Computed values

r²SCAN gives a neutral Sn monovacancy (V_Sn) in CaCuSn [Pnma] (24-atom cell) a density of states within about 0.4 eV of the Fermi level of 0.418 states/eV per atom. HSE06+D3(BJ) gives WSnS2Te2 [P1] a density of states within about 0.4 eV of the Fermi level of 0.189 states/eV per atom. GGA-PBEsol gives Zr substituting for Y in Y2RuFe3 [P63/mmc] (8.33% Zr) a density of states within about 0.4 eV of the Fermi level of 1.065 states/eV per atom, a spin polarisation near the Fermi level of -17.02 %, a net spin moment of the cell of 28.04 μB and a largest spin moment on one atom of 1.849 μB. r²SCAN predicts that In substituting for Al (In_Al) (site 2 of 3) in La2Au3AgAl4 [C222] (1 in 12) has a density of states within about 0.4 eV of the Fermi level of 0.493 states/eV per atom. GGA-PBEsol predicts that a neutral C interstitial in ZrCr6P4 [P-6m2] (33-atom cell) has a density of states within about 0.4 eV of the Fermi level of 0.919 states/eV per atom, a spin polarisation near the Fermi level of 11.50 %, a net spin moment of the cell of 6.549 μB and a largest spin moment on one atom of 0.701 μB. HSE06+D3(BJ) gives As substituting for S (As_S) (site 1 of 7) in Nb2Mo2S7Se [P3m1] (1 in 21) a density of states within about 0.4 eV of the Fermi level of 0.284 states/eV per atom. vdW-DF3-opt1 gives a neutral He interstitial defect (He_i) in Ta13Mo3 [Amm2] (32-atom cell) a density of states within about 0.4 eV of the Fermi level of 1.034 states/eV per atom. r²SCAN predicts that Ni substituting for Pd (13-fold site) in Pd6CuSn2 [P42/mnm] (1 in 24) has a density of states within about 0.4 eV of the Fermi level of 0.391 states/eV per atom. r2SCAN+rVV10 predicts that a neutral Zn monovacancy (V_Zn) in Pt5ZnAl2 [Cmmm] (32-atom cell) has a density of states within about 0.4 eV of the Fermi level of 0.320 states/eV per atom. HISS gives a neutral Al monovacancy (V_Al) (next to 6 Al, 6 Pt and 1 Rh) in RhPt3Al4 [R3] (32-atom cell) a density of states within about 0.4 eV of the Fermi level of 0.347 states/eV per atom. AM05 gives ZrTi2MoZn2 [Cmmm] a density of states within about 0.4 eV of the Fermi level of 0.809 states/eV per atom and an energy of mixing from Ti3MoZn2 and Zr3MoZn2 in the Cmmm structure of 38.13 meV/atom. HSEsol gives a neutral Si-on-Ag antisite in SrAgSi [I-4m2] (30-atom cell) a density of states within about 0.4 eV of the Fermi level of 0.413 states/eV per atom. r²SCAN predicts that TaNb2MoCo8 [Cm] has a density of states within about 0.4 eV of the Fermi level of 1.032 states/eV per atom, a spin polarisation near the Fermi level of -9.15 % and a largest spin moment on one atom of 1.735 μB. r²SCAN gives a neutral Ta monovacancy (V_Ta) in Ca3ZrTa3N8 [R-3m] (30-atom cell) a density of states within about 0.4 eV of the Fermi level of 0.304 states/eV per atom. r2SCAN+SOC gives AuBi [P63/mmc] a density of states within about 0.4 eV of the Fermi level of 0.397 states/eV per atom. r²SCAN predicts that a neutral Pd monovacancy (V_Pd) (site 2 of 3) in Ba2ScPd4Sb3 [P-4m2] (30-atom cell) has a density of states within about 0.4 eV of the Fermi level of 0.537 states/eV per atom.